DFT results

When tetrakis(dimethylamido)hafnium adsorbed on a full inhibitor layer of thiophene (bound by thiophene → C4H4S*; 2.7 per nm²) on clean W(110) (A = 1.48 nm² per cell) is calculated with transition-state theory on rev-vdW-DF2//r²SCAN+rVV10 (remark: not checked against measurements; with estimated vibrations), the Arrhenius activation energy Ea,des for desorption of the intact molecule, T = 250 °C is 0.73 eV, the common logarithm of k_des in s⁻¹ for the molecularly adsorbed species leaving intact at 150 °C is 10.3 and the common logarithm of k_des in s⁻¹ for the molecularly adsorbed species leaving intact at 250 °C is 12.0.

When the aqueous conversion of [NbO(C2O4)(OH)2(H2O)]⁻ (distorted octahedral, singlet, ligand bound by 2 carboxyl O) to [NbO(C2O4)(OH)2]⁻ (square pyramidal, singlet, ligand bound by 2 carboxyl O) (balanced by liquid water; ligand, in any protonation state: oxalate) is calculated with LC-ωPBE-D3(BJ)/SMD//B3LYP-D4 with no outer waters (remark: not checked against measurements), the ΔG⦵ at 25 °C is 3.0 kJ/mol.

We ran r²SCAN+rVV10 on a lone Li atom on unsupported monolayer 1H-MoS2 with one S vacancy on the upper face, under 4% in-plane biaxial tension (at the transition state for crossing the sheet) and found that its h above the central plane of the sheet is -0.07 Å, its Bader charge on the Li atom is 0.81 e, its Hirshfeld atomic spin moment, Li is 0.08 μ_B, its total spin moment M_tot is 3 μ_B, its nearest-neighbour Li–Mo distance is 2.24 Å and its nearest-neighbour Li–S distance is 2.25 Å.

We ran DD-PBE0 on r²SCAN geometries on interstitial Ru in amorphous Si3N4 (charge state q = 0, arithmetic mean over cells) (remark: not checked against measurements; a learned potential made the glass; the guest binds to a flaw of the glass in some cells) and found that its migration barrier over 10 Å from the lowest-energy site is 3.88 eV.

When an ordered monolayer of the alkyne C14H26 (R-C≡CH → RCC* + ½ H2, R = dodecyl) on clean Co(0001) (areal density 5.44 nm⁻², 2-molecule supercell) is calculated with BEEF-vdW on rev-vdW-DF2 geometries (remark: this kind of calculation missed its lab check; such changes were mostly too negative), the coating-induced work function change is -1.22 eV.

We ran DFT-PBEsol on an isolated Ru adatom on Ru(0001) with 0.25 ML of Cu substituted into the surface layer (remark: not checked against measurements; the added element's arrangement is assumed) and found that its surface migration energy by the hopping mechanism, easiest direction is 1.305 eV.

We ran DFT-PBEsol on diffusion of the Al vacancy along the Σ5 (310)[001] symmetric tilt grain boundary in L12 Al3Sc (remark: not checked against measurements) and found that its defect formation energy at the boundary minus that of the same defect in bulk Al3Sc is -1.08 eV.

We ran HSE06-D3(BJ)//r²SCAN+rVV10 on the reaction N-H* + MoF6 → N-MoF5* + HF on amorphous Si2N2O functionalized with NH2 at 1.7/nm², OH at 3.4/nm² and NH at 3.4/nm² (A = 1.18 nm² per cell) (remark: r2SCAN+rVV10 missed its lab check on barriers; includes a surface proton's move; its edge-sharing tetrahedra may be unusually reactive; one patch of a glass that a learned potential made; the slab has a lower form) and found that its surface reaction barrier starting from the adsorbed state is 1.13 eV.

When a short-circuited metal-insulator-metal stack (metal: Mo(110), insulator: wurtzite AlN(0001)) (6-cation-layer monodomain film, abrupt interfaces, body-centered cubic molybdenum strained to match) is calculated with PBEsol with a finer k-mesh on r²SCAN+rVV10 geometries (remark: the same calculation in HSE06 missed its lab check; the film is so thin that its interfaces distort its middle), the n-type Schottky barrier with polarisation pointing away from the interface is 1.90 eV, the electron Schottky barrier height with polarization pointing toward the interface is 2.48 eV, the EF − EV at the interface that the polarisation points away from is 2.34 eV and the hole Schottky barrier height with polarization pointing toward the interface is 1.77 eV.

We ran r²SCAN ΔSCF on r²SCAN+rVV10 geometries on a surface O atom (bonded to Si, and to Al of the adsorbate; level with the adsorbate-free surface's top heavy atom; one of 2 alike) beside the adsorbed product of the step O-H* + O-AlMe2* → (O)2AlMe* + CH4 (earlier: AlMe3 monomer binds at O-H and loses Me as CH4) on amorphous SiO2 surface at a coverage of 4.1 OH per nm² (areal coverage of 0.69 per square nanometer) (remark: its lab check passed, but had no case like this; one small patch, and a learned potential made the glass; the surface is metastable, as it has a lower form; the product may have lower forms) and found that its binding energy Eb of the oxygen 1s level with respect to the vacuum level of the surface without adsorbates (calibrated to one measured line) is 537.70 eV, its ΔEB(O 1s) relative to the substrate line is -0.51 eV, its initial-state O 1s chemical shift referenced to the substrate signal is -0.63 eV and its core-hole screening contribution to the O 1s BE shift relative to the substrate signal is 0.12 eV.

We ran r²SCAN+rVV10//rev-vdW-DF2 on a SiCl3F surface species on tetragonal MoSi2(110) with Mo and Si in the outermost layer (remark: the same calculation in rev-vdW-DF2 missed its lab check on binding energies) and found that its adsorption free energy in the harmonic approximation at 200 °C and 10 Pa is -0.39 eV, its adsorption free energy in the harmonic approximation at 300 °C and 10 Pa is -0.14 eV and its adsorption free energy in the harmonic approximation at 400 °C and 10 Pa is 0.11 eV.

When Pca2₁ ZrO2 with 6.25% Gd on cation sites, compensated by vacancies on 1.56% of O sites (film orientation (111), biaxial strain -2%, one Zr30Gd2O63 SQS, switching path: uniform, via tetragonal) is calculated with r²SCAN+rVV10 (remark: the polar phase is strongly distorted; 4f levels left out), the transition-state volume per cation is 33.85 Å³ and the calculated Eg (at the transition state) is 4.2 eV.

We ran rev-vdW-DF2 on a cluster of 3 Co atoms on a 1L h-BN sheet (non-reacted adsorption configuration) (remark: the same calculation in r2SCAN+rVV10 missed its lab check) and found that its energy of the heaped or upright form less the flat-lying form is -0.30 eV.

We ran DFT-HSE06 on an interstitial niobium atom in Si (M_tot = 2 μ_B at q = +1, M_tot = 1 μ_B at q = 0) (remark: such energies were too low in their lab check) and found that its Eem for electron capture at q = +1 (vertical, if radiative) is 0.47 eV, its E_opt (vertical), electron photoionization to the conduction band from charge 0 is 0.63 eV, its vertical luminescence energy for valence-band hole capture, initial defect charge 0 is 0.51 eV and its E_opt (vertical), hole photoionization to the valence band from charge +1 is 0.67 eV.

When a parallel bilayer of WS2 on MoS2 sliding from AbA BcB to AbA CaC stacking (stacking order: bottom → top, anions: uppercase, in-plane lattices: strained to match) is calculated with rev-vdW-DF2 (remark: not checked against measurements), the a-axis lattice constant is 3.167 Å, the Δ(V_vac,top − V_vac,bottom) is 122.9 mV and the switchable vertical polarization in 2D (half the absolute difference in areal dipole density between the two states) is 0.544 pC/m.

When Ga (single atom) / free-standing pristine 1L InSe (relaxed adsorption geometry) is calculated with r²SCAN+rVV10 (remark: this method missed its lab check), the distance from the sheet's mid-plane is 4.44 Å.

When Pca2₁ HfO2 with 12.5% Gd on cation sites, compensated by vacancies on 3.12% of O sites (biaxially strained (-2%) (001) film, one Hf28Gd4O62 special quasi-random supercell, monodomain state, direction 1 the long axis and direction 3 the polar axis, with P measured from fluorite) is calculated with DFT-PBEsol (remark: not checked against measurements; functionals disagree widely), the piezoelectric coefficient e33 is -0.43 C/m².

We ran r²SCAN+rVV10 on rescaled r²SCAN geometries on interstitial N in TaC (Fm-3m) (most stable site, N next to 1 C, N taken from NH3 with release of H2) (remark: not checked against measurements) and found that its heat of solution without zero-point correction is 4.81 eV and its energy of dissolution (r2SCAN ZPVE included) is 4.43 eV.

When dissociative electron attachment to gas-phase CuHCl yielding CuCl⁻ + H is calculated with ωB97M-V//ωB97X-D3(BJ) (remark: not checked against measurements), the thermodynamic threshold energy at 0 K is 0.19 eV.

We ran transition-state theory on optB88-vdW//r²SCAN+rVV10 on the reaction C4H9S* + H* → BuSH at a full inhibitor layer of butanethiol (bound by BuSH + OH* → C4H9S* + H2O; 3.0 per nm²) on hydroxylated monoclinic ZrO2 (-111) surface with a bridging OH density of 4.5 nm⁻² (A = 1.33 nm² per cell) (remark: r2SCAN+rVV10 missed its lab check on layers' densities and losses) and found that its Arrhenius activation energy for the forward reaction (250 °C) is 0.74 eV, its log10 of the forward rate constant in s⁻¹ at 250 °C is 6.1, its log10 of the back-reaction rate constant in s⁻¹ at 250 °C is 12.4, its Arrhenius activation energy for product desorption into the gas phase at 250 °C is 1.06 eV and its log10 of the rate coefficient for desorption of the gaseous product in s⁻¹ at 250 °C is 7.6.

We ran DFT-r2SCAN on Cu substituting for Mo at the coincidence interface of tetragonal MoSi2(110) with Ti-terminated TiN(111) (one solute atom per 0.71 nm², matched at 4:9 surface cells, rotated by 0.1°, TiN strained by 0.9% and 0.6%) (remark: this method missed its lab check; an idealized interface, with no sites tried inside the TiN; the conductor would break within itself first) and found that its Rice-Wang change in work of separation per solute atom, solute on the TiN fracture surface (negative if embrittling) is 0.75 eV and its change in work of separation per unit area, solute on the TiN fracture surface is 0.17 J m-2.

We ran HSE06 on r²SCAN geometries on the nearest metal to an H on metal at an O vacancy holding one H (charge -1; with two electrons trapped on metals) in amorphous InGaZnO_x (In/Ga/Zn molar ratio 1/3/6) (remark: such values missed their lab check; a learned potential made the glass; some sites may ionize in a larger cell; some sites include a lasting rearrangement of the glass; most sites are probably less stable than at charge +1) and found that its ⁶⁷Zn nuclear quadrupole coupling constant C_Q (mean absolute value, 4 sites with Zn in that position) is 17.3 MHz, its min abs(C_Q) of ⁶⁷Zn over 4 sites where the atom is Zn is 14.1 MHz, its largest absolute ⁶⁷Zn NQCC (C_Q) of 4 sites with Zn in that position is 19.0 MHz and its ⁶⁷Zn NQCC (C_Q) magnitude scatter (1σ, N = 4 Zn sites) is 2.2 MHz.

When gaseous SnMe(NH2) (name: amido(methyl)tin) is calculated with ωB97X-D3(BJ), the Sn partial atomic charge (Hirshfeld) is 0.35 e, the charge on the methyl ligand from Hirshfeld population analysis is -0.18 e and the sum of Hirshfeld atomic charges in the amido ligand is -0.17 e.

When a ferroelectric o-phase (Pca21) Hf0.5Zr0.5O2 (001) layer between two grounded Mo (110) contacts (8 cation planes thick, ordered alloy, bcc Mo strained to fit the film, abrupt single-domain model, polarization counted from cubic fluorite, with Al in place of all the outermost cations and 1/2 O removed for each outermost cation at its top interface, polarized away from the top interface, at the interface that the polarization points away from) is calculated with r²SCAN+rVV10 (remark: not checked against measurements; the film reconstructed here), the distance between the film's outermost cation plane and the first electrode plane is 2.82 Å, the buckling of the first electrode layer is 0.16 Å, the areal Bader charge density of the nearer half of the electrode is 2.24 e/nm², the mean Bader charge on the outermost oxygen atoms of the film is -1.30 e and the largest outward offset of the film's O from its terminal cation layer is 1.57 Å.